DFT results

Crystal; Symmetry; Theory; Result
AgAlNH₃F₄; P2₁; r2SCAN+rVV10; mean atomic volume 9.6 Å³ per atom
Y₇Na₃Ge₂S₈; P1; HSEsol; "calculated minimum direct band gap 0.68 eV; calculated E_g^SOC 0.60 eV; mass density 4.07 g/cm3; E_compound − E_competing phases 69 meV/atom"
(001) AlZnAsTe surface; P4̄2₁m; r²SCAN; IP 5.20 eV
MgCs₂Te₂; Ibam; r2SCAN+rVV10; bulk elastic modulus 17 GPa